Computed values

According to r²SCAN+rVV10, hafnium vanadium telluride (HfV₆Te₈) [P3̄m1] has a site magnetic moment (max.) of 2.49 μB, a saturation magnetization of 0.00 T and a magnetic energy difference ΔE = E_other − EFM (lowest-energy other order) of -159 meV per magnetic atom.
At the r²SCAN+U level, the (001) surface of Mn2MoO5 [I41/amd] shows a surface formation energy of 0.36 J m-2.